Calculations on Al$_{2}$LaPt$_{3}$ (P6/mmm) (+6.75% [0001]/[11$\bar{2}$0] shear strain) with SG4 yield an electronic DOS in a window of about ±0.2 eV centered on the Fermi energy of 0.327 states/eV per atom, a total energy per atom referenced to zero strain of 18.46 meV per atom and a σ$_{shear}$ of 4.917 GPa.

Calculations on MoCu (P21/m) with HSE12s+SOC yield an electronic DOS in a window of about ±0.2 eV centered on the Fermi energy of 0.473 states/eV per atom and an average band velocity magnitude at E$_{F}$ of 5.022 10⁵ m/s.

With DFT (r2SCAN), we obtain for Cu$_{2}$GaTi (F$\bar{4}$3m) an electronic DOS in a window of about ±0.2 eV centered on the Fermi energy of 0.485 states/eV per atom, an average band velocity magnitude at E$_{F}$ of 4.041 10⁵ m/s, a ħω_p (directional average) of 4.435 eV and a direction-averaged ρλ of 11.52 10⁻¹⁶ Ω m².

With LDA+SOC, we obtain for SrAgCu2 (R-3m) an electronic DOS in a window of about ±0.2 eV centered on the Fermi energy of 0.397 states/eV per atom and an average band velocity magnitude at E$_{F}$ of 7.094 10⁵ m/s.

Calculations on AlCaCu$_{2}$ (P6$_{3}$/mmc) (at the lattice parameters of BaCu$_{2}$Al) with hybrid DFT (HSE06) yield an electronic DOS in a window of about ±0.2 eV centered on the Fermi energy of 0.401 states/eV per atom.

With rMS-RPBEl, we obtain for Ge$_{3}$Mg$_{2}$ (Pnnm) an electronic DOS in a window of about ±0.2 eV centered on the Fermi energy of 0.350 states/eV per atom.

With DFT (PBEsol), we obtain for CoNb$_{3}$ (Pm$\bar{3}$n) an electronic DOS in a window of about ±0.2 eV centered on the Fermi energy of 0.913 states/eV per atom, a G$_{H}$ of 89.19 GPa, a Young's modulus (Voigt–Reuss–Hill average) of 234.1 GPa, an elastic modulus C$_{11}$ of 400.1 GPa, an elastic modulus C$_{12}$ of 111.4 GPa and an elastic modulus C$_{44}$ of 63.95 GPa.

With r2SCAN+SOC, we obtain for B$_{2}$Hf$_{2}$In (Cmmm) (at the lattice parameters of Ti$_{2}$InB$_{2}$) an electronic DOS in a window of about ±0.2 eV centered on the Fermi energy of 0.269 states/eV per atom.

With AM05, we obtain for B$_{2}$Cr$_{2}$In (Cmmm) (+4.5% uniaxial deformation along [010]) an electronic DOS in a window of about ±0.2 eV centered on the Fermi energy of 0.722 states/eV per atom.

With DFT (LDA), we obtain for CuHfTa (P4/mmm) an electronic DOS in a window of about ±0.2 eV centered on the Fermi energy of 0.996 states/eV per atom.

Calculations on CrB-type YSi (Cmcm) (-4.5% uniaxial strain along [010], other dimensions held) with hybrid DFT (HSE06) yield an electronic DOS in a window of about ±0.2 eV centered on the Fermi energy of 0.409 states/eV per atom, an average band velocity magnitude at E$_{F}$ of 5.539 10⁵ m/s, a total energy per atom referenced to zero strain of 32.36 meV per atom and an applied uniaxial stress (σ > 0 for tension) of -11.38 GPa.

With DFT (r2SCAN), we obtain for ditungsten carbide (I4/mcm) an electronic DOS in a window of about ±0.2 eV centered on the Fermi energy of 0.484 states/eV per atom.